Formula	System	Method	Remark	Result
loss of one H atom from adsorbed CH$_{3}$CHC to the Ni(111) surface, leaving CH$_{2}$CHC* and H*	-	rev-vdW-DF2	not checked against measurements	reaction energy (each species adsorbed separately) 0.15 eV
clean Si0.75Ge0.25(001)-2×1	gain peak (mostly the Si-H stretch of SiH bonded to Ge and two Si) in the infrared difference spectrum (after less before, reacting groups only, field normal to the surface, 20 cm-1 line width) of the step SiH4(g) → SiH3* + H* (at the two atoms of one dimer (bare Si and bare Si)), in-plane cell area of 2.4 nm²	r2SCAN+rVV10	not checked against measurements; this method's intensities are noisy on Si and Ge, and weak ones by twofold or more; the product may have lower forms	infrared intensity gained (per cell, as that of one line of the same height) 11 km/mol